{"formula": "As2 Ni1 Ti6", "sg": "P6̄2m, #189", "xc": "PBEsol", "volume [Å³/atom]": 15.2}
{"formula": "C3 Ge4 Si1", "sg": "P3m1, #156", "xc": "HSE06", "energy of formation [eV/atom]": 0.43}
{"formula": "gamma titanium monoaluminide", "xc": "SG4", "density of states within about 0.4 eV of the Fermi level [states/eV per atom]": 0.900}
{"formula": "Bi1 Ca1 Cd1 Na1", "sg": "F4̄3m, #216", "xc": "PBEsol", "energy of formation [eV/atom]": -0.46}